Calculated properties

| crystal | space group | case | functional | remark | result |
|---|---|---|---|---|---|
| Si(111) surface with each topmost Si atom bonded to one H atom | - | etch step (*Si)3SiBr + HCl(g) → (*Si)2SiBrCl + *SiH (HCl breaking the Si-Si back bond), 1.15 nm² cell | transition-state theory on HSE06-D3(BJ)//r2SCAN+rVV10 | r2SCAN+rVV10 missed its lab check on barriers; a higher saddle may lie on the way; a lower path may exist; other bonds change too | log₁₀[r(1 Torr, 25 °C)/s⁻¹] for reaction from the gas phase (r per free site) -30.4; log₁₀[r(1 Torr, 250 °C)/s⁻¹] for reaction from the gas phase (r per free site) -16.2; log₁₀[r(1 Torr, 600 °C)/s⁻¹] for reaction from the gas phase (r per free site) -8.5; base-10 logarithm of the first-order rate constant in s⁻¹ for reaction of the adsorbed reactant at 25 °C -24.8; base-10 logarithm of the first-order rate constant in s⁻¹ for reaction of the adsorbed reactant at 250 °C -9.2 |
| (101) surface of α-cristobalite SiO$_2$ with a single-silanol density of 4.9 nm⁻² | - | C atom (in C12H15HfO; bonded to H, 2 C and Hf; one of 8 alike) of the adsorbed product of the step O-Hf(MeCp)2(OMe)* + H2O + H2O → O-Hf(MeCp)2(OH)* + MeOH + H2O (earlier: Hf(MeCp)2Me(OMe) binds at O-H and loses Me as CH4), coverage 0.61 per nm² | HSE06 ΔSCF on r2SCAN+rVV10 geometries | not checked against measurements; the product may have lower forms | core-level C 1s binding-energy shift (relative to C bonded to H, 2 C and Hf in gaseous Hf(MeCp)2Me(OMe), a mean over 4 such atoms) 0.48 eV |
| 4H-SiC | P63mc | interstitial Si, 4H polytype, charge +1, spin 1/2, about C1 symmetry, nucleus: C with 5 Si at 1.84 to 2.05 Å, 2.02 Å from the atom with the most spin | r2SCAN on HSE06 geometries | this charge is never the stable one; probably depends on the cell's size; sensitive to the k-mesh | ∫(ρ↑ − ρ↓) dV over the atom's Voronoi cell 0.017 electrons |
| Ta$_2$AlC | P6$_3$/mmc | point defect Sn$_\text{C}$ | DFT (r2SCAN) | - | Sn site moment, m(Sn) 0 μ_B; V$_{rel}$ 24.4 Å³; closest Sn-Ta contact 2.49 angstrom; closest Sn-C contact 3.09 angstrom |
| the gas-phase dissociation Ni(CO)2(NCMe) → Ni(CO)2 + MeCN | - | NCMe: acetonitrile | ωB97M-V//ωB97X-D3(BJ) | not checked against measurements | ΔE$_{diss}$(0 K) 0.95 eV |
| ligand-exchange pathway from In(CH$_3$)$_3$ + SnCl$_4$ to In(CH$_3$)$_2$Cl + Sn(CH$_3$)Cl$_3$ in the gas phase | - | - | PBE0-D3(BJ)//ωB97X-D3(BJ) | not checked against measurements | reaction enthalpy ΔH$_r$ (298 K) -97.0 kJ mol⁻¹ |
| anatase (titanium dioxide) | - | point defect Co$_\text{Ti}$, charge -2, spin 3/2, about C2 symmetry, nucleus: O with 2 Ti at 1.83 to 1.91 Å and 1 Co at 2.03 Å, 2.03 Å from the atom with the most spin, mean of 2 alike | DD-PBE0 on HSE06 geometries | - | isotropic ¹⁷O hyperfine constant A$_{iso}$ -15.8 MHz; ¹⁷O dipolar hyperfine coupling T (A∥ = a$_{iso}$ + 2T) -1.89 MHz; ¹⁷O C$_Q$ -1.03 MHz; ∫(ρ↑ − ρ↓) dV over the atom's Voronoi cell 0.031 electrons |
| tetragonal germanium dioxide | - | point defect Tc$_\text{Ge}$, charge -1, spin 1, about D2h symmetry | DD-PBE0 on HSE06 geometries | - | sum of Ge atomic spin populations 0.01 electrons; sum of O atomic spin populations 0.36 electrons; sum of Tc atomic spin populations 1.62 electrons |
| loss of one Cl atom from adsorbed TiCl$_4$ to the Si/Ti-terminated Ti$_5$Si$_3$(0001) surface, leaving TiCl$_3$* and Cl* | - | - | RPBE//rev-vdW-DF2 | this method puts whole depositions too far uphill; the program warned about an electronic state | ΔE$_{rxn}$ (species adsorbed separately) -1.97 eV |
| interstitial Li in amorphous Ru$_{80}$P$_{20}$ | - | relaxed from the largest voids, mean over sites | DFT (r2SCAN) | this method missed its lab check; a learned potential made the glass; single hops understate the barrier to diffusion | lowest barrier for a single hop 1.24 eV |
| fluorinated ZnO(10$\bar{1}$0) (wurtzite) with F at 11.9 per nm² | - | Ga atom (in C2H6Ga; bonded to 2 C, and to F and O of the surface) of reacted GaMe3 (split into C2H6Ga (on F and O) and CH3 (on Zn)), coverage 0.75 per nm² | HSE06 ΔSCF on r2SCAN+rVV10 geometries | not checked against measurements; the surface is metastable, as it has a lower form; other products may be lower | Ga 2p3/2 core-level shift with respect to Ga bound to 3 C in gaseous Ga(CH3)3 0.53 eV |
| decomposition of surface-bound BH$_3$ to surface-bound BH$_2$ and H on Ru(0001) with 11.8 coadsorbed F atoms per nm² | - | 1.02 nm² cell | harmonic transition-state theory on RPBE//rev-vdW-DF2 | the barrier may be too high, as the path starts above the reactants' lowest state | log10 of the reverse reaction rate per site in s⁻¹ at unit coverages and 300 °C 1.4 |